LiNiVF7 (C2, #5) by PBE+U (remark: the magnetic order is undecided) => max. atomic moment 1.76 μB, spontaneous magnetization 0.10 T, energy change from FM to the most stable non-FM ordering -1 meV per magnetic atom
La2CoRuO6 (P21/c, #14) by r²SCAN => max. atomic moment 2.54 μB, spontaneous magnetization 0.00 T, energy change from FM to the most stable non-FM ordering -6 meV per magnetic atom
Co2AsO3Cl (Ama2) by r2SCAN+U => max. atomic moment 2.46 μB, spontaneous magnetization 0.00 T, energy change from FM to the most stable non-FM ordering -39 meV per magnetic atom
MnVF7 (C2/m, #12) by r2SCAN+U (remark: the magnetic order is undecided) => max. atomic moment 3.29 μB, spontaneous magnetization 0.28 T, energy change from FM to the most stable non-FM ordering 0.0 meV per magnetic atom